Simulation summary

r2SCAN molecular dynamics gives the recoil ejection of Si(OH) from the surface of α-cristobalite SiO2(101) with 4.9 single silanols per nm² (kick along the outward normal to the group Si(OH) as a whole, which has 3 Si-O bonds to the surface and whose Si lies 1.59 Å below the highest atom, 1.63 nm² cell at 0 K, one trajectory after a recoil of 25.19 eV) a net spin moment inside the atomic spheres of the Si(OH) at 5.23 fs of 0.00 μB, a net spin moment inside the atomic spheres of the Si(OH) at 10.66 fs of 0.00 μB, a net spin moment inside the atomic spheres of the Si(OH) at 17.54 fs of 0.32 μB, a net spin moment inside the atomic spheres of the Si(OH) at 25.41 fs of 0.38 μB, a net spin moment inside the atomic spheres of the Si(OH) at 34.8 fs of 0.07 μB and a net spin moment inside the atomic spheres of the Si(OH) at 45.87 fs of 0.01 μB.